r2SCAN gives Si-site Sc in titanium monosilicide in Pnma (rich limits from the elemental reference phases or the onset of spontaneous vacancy formation, neglecting secondary compound phases) (remark: not checked against measurements) a solution energy of Sc under Ti-rich conditions, relative to bulk Sc of 1.94 eV and a solution energy of Sc under Si-rich conditions, relative to bulk Sc of 3.55 eV.

transition-state theory on HSE06-D3(BJ)//r2SCAN+rVV10 predicts that the reaction O-Sb(OEt)2* + H → O-Sb(OEt)(OCHMe)* + H2 (hydrogen abstraction by a radical; following O-H* + Sb(OEt)3 → O-Sb(OEt)2* + EtOH; the grafted Sb is bonded to one O of the surface) on hydroxylated (101) surface of α-cristobalite SiO2, 4.9 OH nm⁻², all single silanols (1.63 nm² supercell) (remark: not checked against measurements) has a log10 of the number of barrier crossings per second per free site from the gas at 1 Torr, 100 °C of 5.0, a log10 of the number of barrier crossings per second per free site from the gas at 1 Torr, 200 °C of 5.1, a log10 of the number of barrier crossings per second per free site from the gas at 1 Torr, 300 °C of 5.1 and a log10 of the number of barrier crossings per second per free site from the gas at 1 Torr, 400 °C of 5.2.

r2SCAN predicts that an O atom (bonded to 3 In and 1 Zn; 3.44 Å from the defect) at interstitial H (charge -1; as H on metal; nearest metals In at 1.9 Å, In at 2.0 Å, In at 2.2 Å, In at 3.0 Å and Zn at 3.3 Å) in In-Zn-O in the amorphous phase (In:Zn at. ratio 2:1) (remark: not checked against measurements; a learned potential made the glass; usually not the lowest form at this charge; includes a lasting rearrangement of the glass; without the cell's charged background, about 0.2 eV higher per unit of positive charge; with the core hole its sign may differ) has an initial-state O 1s core-level binding energy shift relative to the O average in the defect-free film of 0.20 eV and an O 1s binding energy shift in the initial-state approximation, relative to the same atom without the defect of -0.10 eV.

r2SCAN predicts that the recoil ejection of Si from the surface of bare Si0.5Ge0.5(100), with buckled dimers (p(2×2)) (kick along the outward normal to the Si atom, which has 2 Si-Si and 1 Si-Ge bonds to the surface and lies 0.94 Å below the highest atom, 1.22 nm² cell at 0 K) (remark: not checked against measurements) has an unrelaxed removal energy of neutral Si (all atoms fixed) of 6.27 eV.